DFT results

When an Ag_i center in Mg2SnSe4 (#10) is calculated with r²SCAN, the change of the cell's net moment with one Ag atom added is 0.00 μB. We ran r²SCAN+rVV10 on an Ag_i center in MgIn2Te4 (#82) and found that its change of the cell's net moment with one Ag atom added is 0.00 μB. When an Ag_i center in GeSb(PO4)3 (#148) is calculated with r²SCAN, the change of the cell's net moment with one Ag atom added is 0.00 μB.